Q: What does r2SCAN+U give for Hg2Ni3SbO8 in P43212 (temperature: 300) (remark: without scattering by spins)?
A: The lattice thermal conductivity along the most conductive direction at 300 K (BTE, r2SCAN+U) is 2.01 W m⁻¹ K⁻¹, the average lattice thermal conductivity of the isotopically pure crystal at 300 K (BTE, r2SCAN+U) is 1.88 W m⁻¹ K⁻¹, the κph,a (300 K, r2SCAN+U BTE) is 1.80 W m⁻¹ K⁻¹, the b-axis lattice thermal conductivity κl at T = 300 K from Boltzmann transport theory at the r²SCAN+U level is 1.80 W m⁻¹ K⁻¹ and the κL along c at 300 K (r2SCAN+U, phonon BTE) is 2.01 W m⁻¹ K⁻¹.

Q: What does r2SCAN+U give for CuO in P42/mmc (temperature: 300) (remark: without scattering by spins)?
A: The lattice thermal conductivity along the most conductive direction at 300 K (BTE, r2SCAN+U) is 69.06 W m⁻¹ K⁻¹, the average lattice thermal conductivity of the isotopically pure crystal at 300 K (BTE, r2SCAN+U) is 58.57 W m⁻¹ K⁻¹, the κph,a (300 K, r2SCAN+U BTE) is 69.06 W m⁻¹ K⁻¹, the b-axis lattice thermal conductivity κl at T = 300 K from Boltzmann transport theory at the r²SCAN+U level is 69.06 W m⁻¹ K⁻¹ and the κL along c at 300 K (r2SCAN+U, phonon BTE) is 32.54 W m⁻¹ K⁻¹.
Measurements on CuO (C2/c) find a thermal conductivity of 13.5 W/(m K) (298 K) and a thermal conductivity of 17.7 W/(m K) (ceramic, 311 K, bulk density 6.76 g/cm3).

Task: estimate the r2SCAN+U result for rhombohedral NiHgO₂ in R-3m (temperature: 300) (remark: without scattering by spins).
Answer: lattice thermal conductivity along the most conductive direction at 300 K (BTE, r2SCAN+U) 29.74 W m⁻¹ K⁻¹, average lattice thermal conductivity of the isotopically pure crystal at 300 K (BTE, r2SCAN+U) 21.92 W m⁻¹ K⁻¹, κph,a (300 K, r2SCAN+U BTE) 17.24 W m⁻¹ K⁻¹, b-axis lattice thermal conductivity κl at T = 300 K from Boltzmann transport theory at the r²SCAN+U level 17.24 W m⁻¹ K⁻¹ and κL along c at 300 K (r2SCAN+U, phonon BTE) 29.74 W m⁻¹ K⁻¹

Q: What does r2SCAN+U give for cubic MnMgRb₂F₆ in Fm-3m (temperature: 300) (remark: without scattering by spins)?
A: The lattice thermal conductivity along the most conductive direction at 300 K (BTE, r2SCAN+U) is 3.34 W m⁻¹ K⁻¹, the average lattice thermal conductivity of the isotopically pure crystal at 300 K (BTE, r2SCAN+U) is 3.35 W m⁻¹ K⁻¹, the κph,a (300 K, r2SCAN+U BTE) is 3.34 W m⁻¹ K⁻¹, the b-axis lattice thermal conductivity κl at T = 300 K from Boltzmann transport theory at the r²SCAN+U level is 3.34 W m⁻¹ K⁻¹ and the κL along c at 300 K (r2SCAN+U, phonon BTE) is 3.34 W m⁻¹ K⁻¹.

Task: estimate the r2SCAN+U result for monoclinic W₂V₂BiErO₁₂ in P2₁ (temperature: 300) (remark: without scattering by spins).
Answer: lattice thermal conductivity along the most conductive direction at 300 K (BTE, r2SCAN+U) 4.21 W m⁻¹ K⁻¹, average lattice thermal conductivity of the isotopically pure crystal at 300 K (BTE, r2SCAN+U) 3.34 W m⁻¹ K⁻¹, κph,a (300 K, r2SCAN+U BTE) 3.15 W m⁻¹ K⁻¹, b-axis lattice thermal conductivity κl at T = 300 K from Boltzmann transport theory at the r²SCAN+U level 4.21 W m⁻¹ K⁻¹ and κL along c at 300 K (r2SCAN+U, phonon BTE) 2.64 W m⁻¹ K⁻¹

Task: estimate the r2SCAN+U result for cubic NiMg₃O₄ in Pm-3m (temperature: 300) (remark: without scattering by spins).
Answer: lattice thermal conductivity along the most conductive direction at 300 K (BTE, r2SCAN+U) 39.13 W m⁻¹ K⁻¹, average lattice thermal conductivity of the isotopically pure crystal at 300 K (BTE, r2SCAN+U) 41.34 W m⁻¹ K⁻¹, κph,a (300 K, r2SCAN+U BTE) 39.13 W m⁻¹ K⁻¹, b-axis lattice thermal conductivity κl at T = 300 K from Boltzmann transport theory at the r²SCAN+U level 39.13 W m⁻¹ K⁻¹ and κL along c at 300 K (r2SCAN+U, phonon BTE) 39.13 W m⁻¹ K⁻¹

Q: What does r2SCAN+U give for BeCr2O4 in Fd-3m (temperature: 300) (remark: without scattering by spins)?
A: The lattice thermal conductivity along the most conductive direction at 300 K (BTE, r2SCAN+U) is 50.09 W m⁻¹ K⁻¹, the average lattice thermal conductivity of the isotopically pure crystal at 300 K (BTE, r2SCAN+U) is 51.34 W m⁻¹ K⁻¹, the κph,a (300 K, r2SCAN+U BTE) is 50.09 W m⁻¹ K⁻¹, the b-axis lattice thermal conductivity κl at T = 300 K from Boltzmann transport theory at the r²SCAN+U level is 50.09 W m⁻¹ K⁻¹ and the κL along c at 300 K (r2SCAN+U, phonon BTE) is 50.09 W m⁻¹ K⁻¹.

Q: What does r2SCAN+U give for rhombohedral AuCo₂CuO₄ in R-3m (temperature: 300)?
A: The lattice thermal conductivity along the most conductive direction at 300 K (BTE, r2SCAN+U) is 75.40 W m⁻¹ K⁻¹, the average lattice thermal conductivity of the isotopically pure crystal at 300 K (BTE, r2SCAN+U) is 65.47 W m⁻¹ K⁻¹, the relative weight of four-phonon processes in the scattering of heat-conducting phonons at 300 K (r2SCAN+U Boltzmann transport) is 7.5 %, the mean free path at which the normalized cumulative κph reaches 0.5 at 300 K in r²SCAN+U BTE calculations is 82.5 nm, the κph,a (300 K, r2SCAN+U BTE) is 75.40 W m⁻¹ K⁻¹ and the b-axis lattice thermal conductivity κl at T = 300 K from Boltzmann transport theory at the r²SCAN+U level is 75.40 W m⁻¹ K⁻¹.

Task: estimate the r2SCAN+U result for rhombohedral Ta₆CoZnCu₈O₂₄ in R3 (temperature: 300) (remark: without scattering by spins).
Answer: lattice thermal conductivity along the most conductive direction at 300 K (BTE, r2SCAN+U) 3.20 W m⁻¹ K⁻¹, average lattice thermal conductivity of the isotopically pure crystal at 300 K (BTE, r2SCAN+U) 2.96 W m⁻¹ K⁻¹, κph,a (300 K, r2SCAN+U BTE) 2.82 W m⁻¹ K⁻¹, b-axis lattice thermal conductivity κl at T = 300 K from Boltzmann transport theory at the r²SCAN+U level 2.82 W m⁻¹ K⁻¹ and κL along c at 300 K (r2SCAN+U, phonon BTE) 3.20 W m⁻¹ K⁻¹

Task: estimate the r2SCAN+U result for monoclinic FeMn₂KO₆ in C2/m (temperature: 300) (remark: without scattering by spins).
Answer: lattice thermal conductivity along the most conductive direction at 300 K (BTE, r2SCAN+U) 15.30 W m⁻¹ K⁻¹, average lattice thermal conductivity of the isotopically pure crystal at 300 K (BTE, r2SCAN+U) 10.82 W m⁻¹ K⁻¹, κph,a (300 K, r2SCAN+U BTE) 15.30 W m⁻¹ K⁻¹, b-axis lattice thermal conductivity κl at T = 300 K from Boltzmann transport theory at the r²SCAN+U level 15.29 W m⁻¹ K⁻¹ and κL along c at 300 K (r2SCAN+U, phonon BTE) 2.67 W m⁻¹ K⁻¹

Task: estimate the r2SCAN+U result for tetragonal MnMg₄O₅ in I4/m (temperature: 300) (remark: without scattering by spins).
Answer: lattice thermal conductivity along the most conductive direction at 300 K (BTE, r2SCAN+U) 19.50 W m⁻¹ K⁻¹, average lattice thermal conductivity of the isotopically pure crystal at 300 K (BTE, r2SCAN+U) 19.77 W m⁻¹ K⁻¹, κph,a (300 K, r2SCAN+U BTE) 19.50 W m⁻¹ K⁻¹, b-axis lattice thermal conductivity κl at T = 300 K from Boltzmann transport theory at the r²SCAN+U level 19.50 W m⁻¹ K⁻¹ and κL along c at 300 K (r2SCAN+U, phonon BTE) 18.80 W m⁻¹ K⁻¹

Q: What does r2SCAN+U give for hollandite titanium(IV) oxide (temperature: 300)?
A: The lattice thermal conductivity along the most conductive direction at 300 K (BTE, r2SCAN+U) is 9.17 W m⁻¹ K⁻¹, the average lattice thermal conductivity of the isotopically pure crystal at 300 K (BTE, r2SCAN+U) is 6.06 W m⁻¹ K⁻¹, the relative weight of four-phonon processes in the scattering of heat-conducting phonons at 300 K (r2SCAN+U Boltzmann transport) is 13.7 %, the mean free path at which the normalized cumulative κph reaches 0.5 at 300 K in r²SCAN+U BTE calculations is 32.4 nm, the κph,a (300 K, r2SCAN+U BTE) is 4.49 W m⁻¹ K⁻¹ and the b-axis lattice thermal conductivity κl at T = 300 K from Boltzmann transport theory at the r²SCAN+U level is 4.49 W m⁻¹ K⁻¹.
Measurements on TiO2 (tetragonal) find a thermal conductivity of 8.4 W/(m K) (single crystal, in the basal plane, 298 K).

Task: estimate the r2SCAN+U result for Mg7NiO8 in R-3m (temperature: 300) (remark: without scattering by spins).
Answer: lattice thermal conductivity along the most conductive direction at 300 K (BTE, r2SCAN+U) 30.22 W m⁻¹ K⁻¹, average lattice thermal conductivity of the isotopically pure crystal at 300 K (BTE, r2SCAN+U) 27.91 W m⁻¹ K⁻¹, κph,a (300 K, r2SCAN+U BTE) 30.22 W m⁻¹ K⁻¹, b-axis lattice thermal conductivity κl at T = 300 K from Boltzmann transport theory at the r²SCAN+U level 30.22 W m⁻¹ K⁻¹ and κL along c at 300 K (r2SCAN+U, phonon BTE) 16.39 W m⁻¹ K⁻¹

Q: What does r2SCAN+U give for rhombohedral Ni₅Ba₆O₁₅ in R32 (temperature: 300) (remark: without scattering by spins)?
A: The lattice thermal conductivity along the most conductive direction at 300 K (BTE, r2SCAN+U) is 2.58 W m⁻¹ K⁻¹, the average lattice thermal conductivity of the isotopically pure crystal at 300 K (BTE, r2SCAN+U) is 2.15 W m⁻¹ K⁻¹, the κph,a (300 K, r2SCAN+U BTE) is 1.93 W m⁻¹ K⁻¹, the b-axis lattice thermal conductivity κl at T = 300 K from Boltzmann transport theory at the r²SCAN+U level is 1.93 W m⁻¹ K⁻¹ and the κL along c at 300 K (r2SCAN+U, phonon BTE) is 2.58 W m⁻¹ K⁻¹.

Q: What does r2SCAN+U give for tetragonal CuCsO in I4₁/acd (temperature: 300)?
A: The lattice thermal conductivity along the most conductive direction at 300 K (BTE, r2SCAN+U) is 0.61 W m⁻¹ K⁻¹, the average lattice thermal conductivity of the isotopically pure crystal at 300 K (BTE, r2SCAN+U) is 0.49 W m⁻¹ K⁻¹, the relative weight of four-phonon processes in the scattering of heat-conducting phonons at 300 K (r2SCAN+U Boltzmann transport) is 26.1 %, the mean free path at which the normalized cumulative κph reaches 0.5 at 300 K in r²SCAN+U BTE calculations is 6.5 nm, the κph,a (300 K, r2SCAN+U BTE) is 0.43 W m⁻¹ K⁻¹ and the b-axis lattice thermal conductivity κl at T = 300 K from Boltzmann transport theory at the r²SCAN+U level is 0.43 W m⁻¹ K⁻¹.

Task: estimate the r2SCAN+U result for tetragonal MnNiMgF₆ in P-42₁m (temperature: 300) (remark: without scattering by spins).
Answer: lattice thermal conductivity along the most conductive direction at 300 K (BTE, r2SCAN+U) 8.38 W m⁻¹ K⁻¹, average lattice thermal conductivity of the isotopically pure crystal at 300 K (BTE, r2SCAN+U) 7.35 W m⁻¹ K⁻¹, κph,a (300 K, r2SCAN+U BTE) 6.78 W m⁻¹ K⁻¹, b-axis lattice thermal conductivity κl at T = 300 K from Boltzmann transport theory at the r²SCAN+U level 6.78 W m⁻¹ K⁻¹ and κL along c at 300 K (r2SCAN+U, phonon BTE) 8.38 W m⁻¹ K⁻¹

Q: What does r2SCAN+U give for orthorhombic V₂TiO₇ in Pna2₁ (temperature: 300)?
A: The lattice thermal conductivity along the most conductive direction at 300 K (BTE, r2SCAN+U) is 1.87 W m⁻¹ K⁻¹, the average lattice thermal conductivity of the isotopically pure crystal at 300 K (BTE, r2SCAN+U) is 1.76 W m⁻¹ K⁻¹, the relative weight of four-phonon processes in the scattering of heat-conducting phonons at 300 K (r2SCAN+U Boltzmann transport) is 22.4 %, the mean free path at which the normalized cumulative κph reaches 0.5 at 300 K in r²SCAN+U BTE calculations is 11.8 nm, the κph,a (300 K, r2SCAN+U BTE) is 1.79 W m⁻¹ K⁻¹ and the b-axis lattice thermal conductivity κl at T = 300 K from Boltzmann transport theory at the r²SCAN+U level is 1.87 W m⁻¹ K⁻¹.

Q: What does r2SCAN+U+rVV10 give for MnV3Cl8 in P-3m1 (temperature: 300) (remark: without scattering by spins)?
A: The lattice thermal conductivity along the most conductive direction at 300 K (BTE, r2SCAN+U) is 14.26 W m⁻¹ K⁻¹, the average lattice thermal conductivity of the isotopically pure crystal at 300 K (BTE, r2SCAN+U) is 9.91 W m⁻¹ K⁻¹, the κph,a (300 K, r2SCAN+U BTE) is 14.26 W m⁻¹ K⁻¹, the b-axis lattice thermal conductivity κl at T = 300 K from Boltzmann transport theory at the r²SCAN+U level is 14.26 W m⁻¹ K⁻¹ and the κL along c at 300 K (r2SCAN+U, phonon BTE) is 0.69 W m⁻¹ K⁻¹.

Task: estimate the r2SCAN+U+rVV10 result for orthorhombic TiMg₂Cl₆ in Pnnm (temperature: 300, grain: 20) (remark: without scattering by spins).
Answer: lattice thermal conductivity along the most conductive direction at 300 K (BTE, r2SCAN+U) 4.08 W m⁻¹ K⁻¹, average lattice thermal conductivity of the isotopically pure crystal at 300 K (BTE, r2SCAN+U) 3.62 W m⁻¹ K⁻¹, κph,a (300 K, r2SCAN+U BTE) 3.02 W m⁻¹ K⁻¹, b-axis lattice thermal conductivity κl at T = 300 K from Boltzmann transport theory at the r²SCAN+U level 3.48 W m⁻¹ K⁻¹ and κL along c at 300 K (r2SCAN+U, phonon BTE) 4.08 W m⁻¹ K⁻¹

Task: estimate the r2SCAN+U+rVV10 result for tetragonal V₂O₅ (divanadium pentoxide) in P4/n (temperature: 300).
Answer: lattice thermal conductivity along the most conductive direction at 300 K (BTE, r2SCAN+U) 6.23 W m⁻¹ K⁻¹, average lattice thermal conductivity of the isotopically pure crystal at 300 K (BTE, r2SCAN+U) 4.91 W m⁻¹ K⁻¹, relative weight of four-phonon processes in the scattering of heat-conducting phonons at 300 K (r2SCAN+U Boltzmann transport) 10.1 %, mean free path at which the normalized cumulative κph reaches 0.5 at 300 K in r²SCAN+U BTE calculations 18.5 nm, κph,a (300 K, r2SCAN+U BTE) 6.23 W m⁻¹ K⁻¹ and b-axis lattice thermal conductivity κl at T = 300 K from Boltzmann transport theory at the r²SCAN+U level 6.23 W m⁻¹ K⁻¹
Measurements on V2O5 (Pmmn) find a thermal conductivity of 4.4 W/(m K) (298 K).

Q: What does r2SCAN+U give for orthorhombic CuSO₄ (cupric sulfate) in Pnma (temperature: 300) (remark: without scattering by spins)?
A: The lattice thermal conductivity along the most conductive direction at 300 K (BTE, r2SCAN+U) is 2.64 W m⁻¹ K⁻¹, the average lattice thermal conductivity of the isotopically pure crystal at 300 K (BTE, r2SCAN+U) is 2.30 W m⁻¹ K⁻¹, the κph,a (300 K, r2SCAN+U BTE) is 2.64 W m⁻¹ K⁻¹, the b-axis lattice thermal conductivity κl at T = 300 K from Boltzmann transport theory at the r²SCAN+U level is 2.18 W m⁻¹ K⁻¹ and the κL along c at 300 K (r2SCAN+U, phonon BTE) is 2.03 W m⁻¹ K⁻¹.

Task: estimate the r2SCAN+U result for cubic TaCuBa₂O₆ in Fm-3m (temperature: 300) (remark: without scattering by spins).
Answer: lattice thermal conductivity along the most conductive direction at 300 K (BTE, r2SCAN+U) 7.30 W m⁻¹ K⁻¹, average lattice thermal conductivity of the isotopically pure crystal at 300 K (BTE, r2SCAN+U) 7.34 W m⁻¹ K⁻¹, κph,a (300 K, r2SCAN+U BTE) 7.30 W m⁻¹ K⁻¹, b-axis lattice thermal conductivity κl at T = 300 K from Boltzmann transport theory at the r²SCAN+U level 7.30 W m⁻¹ K⁻¹ and κL along c at 300 K (r2SCAN+U, phonon BTE) 7.30 W m⁻¹ K⁻¹

Task: estimate the r2SCAN+U result for Cu3GeTa3O11 in R-3c (temperature: 300).
Answer: lattice thermal conductivity along the most conductive direction at 300 K (BTE, r2SCAN+U) 2.87 W m⁻¹ K⁻¹, average lattice thermal conductivity of the isotopically pure crystal at 300 K (BTE, r2SCAN+U) 2.64 W m⁻¹ K⁻¹, relative weight of four-phonon processes in the scattering of heat-conducting phonons at 300 K (r2SCAN+U Boltzmann transport) 21.2 %, mean free path at which the normalized cumulative κph reaches 0.5 at 300 K in r²SCAN+U BTE calculations 10.9 nm, κph,a (300 K, r2SCAN+U BTE) 2.51 W m⁻¹ K⁻¹ and b-axis lattice thermal conductivity κl at T = 300 K from Boltzmann transport theory at the r²SCAN+U level 2.51 W m⁻¹ K⁻¹

Task: estimate the r2SCAN+U result for LiFe2Rh3O8 in P4332 (temperature: 300, grain: 50) (remark: without scattering by spins).
Answer: lattice thermal conductivity along the most conductive direction at 300 K (BTE, r2SCAN+U) 23.87 W m⁻¹ K⁻¹, average lattice thermal conductivity of the isotopically pure crystal at 300 K (BTE, r2SCAN+U) 23.91 W m⁻¹ K⁻¹, κph,a (300 K, r2SCAN+U BTE) 23.87 W m⁻¹ K⁻¹, b-axis lattice thermal conductivity κl at T = 300 K from Boltzmann transport theory at the r²SCAN+U level 23.87 W m⁻¹ K⁻¹ and κL along c at 300 K (r2SCAN+U, phonon BTE) 23.87 W m⁻¹ K⁻¹

Task: estimate the r2SCAN+U result for monoclinic CuRb₃O₃ in P2₁/c (temperature: 300).
Answer: lattice thermal conductivity along the most conductive direction at 300 K (BTE, r2SCAN+U) 1.01 W m⁻¹ K⁻¹, average lattice thermal conductivity of the isotopically pure crystal at 300 K (BTE, r2SCAN+U) 0.85 W m⁻¹ K⁻¹, relative weight of four-phonon processes in the scattering of heat-conducting phonons at 300 K (r2SCAN+U Boltzmann transport) 15.0 %, mean free path at which the normalized cumulative κph reaches 0.5 at 300 K in r²SCAN+U BTE calculations 7.5 nm, κph,a (300 K, r2SCAN+U BTE) 0.82 W m⁻¹ K⁻¹ and b-axis lattice thermal conductivity κl at T = 300 K from Boltzmann transport theory at the r²SCAN+U level 0.91 W m⁻¹ K⁻¹

Q: What does r2SCAN+U give for triclinic CuCs₃O₃ in P-1 (temperature: 300)?
A: The lattice thermal conductivity along the most conductive direction at 300 K (BTE, r2SCAN+U) is 1.11 W m⁻¹ K⁻¹, the average lattice thermal conductivity of the isotopically pure crystal at 300 K (BTE, r2SCAN+U) is 0.81 W m⁻¹ K⁻¹, the relative weight of four-phonon processes in the scattering of heat-conducting phonons at 300 K (r2SCAN+U Boltzmann transport) is 14.0 %, the mean free path at which the normalized cumulative κph reaches 0.5 at 300 K in r²SCAN+U BTE calculations is 8.2 nm, the κph,a (300 K, r2SCAN+U BTE) is 0.83 W m⁻¹ K⁻¹ and the b-axis lattice thermal conductivity κl at T = 300 K from Boltzmann transport theory at the r²SCAN+U level is 0.80 W m⁻¹ K⁻¹.

Q: What does r2SCAN+U give for CuPd4O5 in Ama2 (temperature: 300) (remark: without scattering by electrons or spins)?
A: The lattice thermal conductivity along the most conductive direction at 300 K (BTE, r2SCAN+U) is 52.19 W m⁻¹ K⁻¹, the average lattice thermal conductivity of the isotopically pure crystal at 300 K (BTE, r2SCAN+U) is 51.41 W m⁻¹ K⁻¹, the κph,a (300 K, r2SCAN+U BTE) is 52.19 W m⁻¹ K⁻¹, the b-axis lattice thermal conductivity κl at T = 300 K from Boltzmann transport theory at the r²SCAN+U level is 40.25 W m⁻¹ K⁻¹ and the κL along c at 300 K (r2SCAN+U, phonon BTE) is 49.74 W m⁻¹ K⁻¹.

Q: What does r2SCAN+U give for O'3-NaNiO2 in C2/m (temperature: 300) (remark: without scattering by spins)?
A: The lattice thermal conductivity along the most conductive direction at 300 K (BTE, r2SCAN+U) is 29.70 W m⁻¹ K⁻¹, the average lattice thermal conductivity of the isotopically pure crystal at 300 K (BTE, r2SCAN+U) is 17.36 W m⁻¹ K⁻¹, the κph,a (300 K, r2SCAN+U BTE) is 13.14 W m⁻¹ K⁻¹, the b-axis lattice thermal conductivity κl at T = 300 K from Boltzmann transport theory at the r²SCAN+U level is 29.70 W m⁻¹ K⁻¹ and the κL along c at 300 K (r2SCAN+U, phonon BTE) is 8.59 W m⁻¹ K⁻¹.

Q: What does r2SCAN+U give for monoclinic MoAlY₂O₆ in P2₁/c (temperature: 300) (remark: without scattering by spins)?
A: The lattice thermal conductivity along the most conductive direction at 300 K (BTE, r2SCAN+U) is 6.37 W m⁻¹ K⁻¹, the average lattice thermal conductivity of the isotopically pure crystal at 300 K (BTE, r2SCAN+U) is 6.04 W m⁻¹ K⁻¹, the κph,a (300 K, r2SCAN+U BTE) is 6.33 W m⁻¹ K⁻¹, the b-axis lattice thermal conductivity κl at T = 300 K from Boltzmann transport theory at the r²SCAN+U level is 5.79 W m⁻¹ K⁻¹ and the κL along c at 300 K (r2SCAN+U, phonon BTE) is 5.91 W m⁻¹ K⁻¹.

Q: What does r2SCAN+U give for trigonal MnMg₂F₆ in P-31m (temperature: 300) (remark: without scattering by spins)?
A: The lattice thermal conductivity along the most conductive direction at 300 K (BTE, r2SCAN+U) is 8.88 W m⁻¹ K⁻¹, the average lattice thermal conductivity of the isotopically pure crystal at 300 K (BTE, r2SCAN+U) is 8.21 W m⁻¹ K⁻¹, the κph,a (300 K, r2SCAN+U BTE) is 8.88 W m⁻¹ K⁻¹, the b-axis lattice thermal conductivity κl at T = 300 K from Boltzmann transport theory at the r²SCAN+U level is 8.88 W m⁻¹ K⁻¹ and the κL along c at 300 K (r2SCAN+U, phonon BTE) is 6.78 W m⁻¹ K⁻¹.

Q: What does r2SCAN+U give for rhombohedral VMg₄O₅ in R-3m (temperature: 300) (remark: without scattering by spins)?
A: The lattice thermal conductivity along the most conductive direction at 300 K (BTE, r2SCAN+U) is 31.35 W m⁻¹ K⁻¹, the average lattice thermal conductivity of the isotopically pure crystal at 300 K (BTE, r2SCAN+U) is 29.35 W m⁻¹ K⁻¹, the κph,a (300 K, r2SCAN+U BTE) is 31.35 W m⁻¹ K⁻¹, the b-axis lattice thermal conductivity κl at T = 300 K from Boltzmann transport theory at the r²SCAN+U level is 31.35 W m⁻¹ K⁻¹ and the κL along c at 300 K (r2SCAN+U, phonon BTE) is 17.84 W m⁻¹ K⁻¹.

Task: estimate the r2SCAN+U result for tetragonal VPtO₄ in I4₁md (temperature: 300) (remark: without scattering by spins).
Answer: lattice thermal conductivity along the most conductive direction at 300 K (BTE, r2SCAN+U) 34.49 W m⁻¹ K⁻¹, average lattice thermal conductivity of the isotopically pure crystal at 300 K (BTE, r2SCAN+U) 26.64 W m⁻¹ K⁻¹, κph,a (300 K, r2SCAN+U BTE) 22.56 W m⁻¹ K⁻¹, b-axis lattice thermal conductivity κl at T = 300 K from Boltzmann transport theory at the r²SCAN+U level 22.56 W m⁻¹ K⁻¹ and κL along c at 300 K (r2SCAN+U, phonon BTE) 34.49 W m⁻¹ K⁻¹